DFT results

crystal  symmetry  functional  cohesive energy [eV/atom]
KRbH$_2$F$_4$  I422  AFQMC  3.645
Ba$_2$SeH$_2$  I4/mmm  AFQMC  3.509
CsRbCaH$_4$  I4mm  AFQMC  2.257